DFT-r2SCAN gives interstitial H in amorphous In-Hf oxide (In:Hf = 5:1) (charge -1, with H bonded to In at 1.85 Å, In at 1.90 Å, and 2.47 Å from the nearest O) (remark: a learned potential made the glass; this method's wavenumbers just missed their lab check) a highest harmonic wavenumber of H of 1630 cm-1 and a Bader charge of H of -0.46 e.